compound  space group  theory  result
tetragonal B$_{2}$BaIrRh  No. 119  r2SCAN meta-GGA  absorptive part of the interband relative permittivity at 0.5 eV 40; absorptive part of the interband relative permittivity at 0.75 eV 18; absorptive part of the interband relative permittivity at 1 eV 14; absorptive part of the interband relative permittivity at 1.25 eV 11; absorptive part of the interband relative permittivity at 1.5 eV 11; absorptive part of the interband relative permittivity at 2 eV 9.7
monoclinic Ca$_{2}$O$_{6}$RuYb  No. 14  r2SCAN shifted to the HSE06 gap  refractive index at 589 nm nearly parallel to a* 2.35; refractive index (589 nm, 3° from c) 2.37; refractive index along the b axis at 589 nm 2.40
monoclinic Mg$_{2}$Ni$_{7}$  No. 12  r2SCAN meta-GGA  shear modulus 70.9 GPa; elastic modulus (E) 183 GPa; Poisson's coefficient ν 0.29; ρ$_{calc}$ 6.97 g/cm³; B 147 GPa; universal anisotropy 0.43
ternary skutterudite Ge3Ir2S3  R-3  r2SCAN meta-GGA  bulk modulus 134 GPa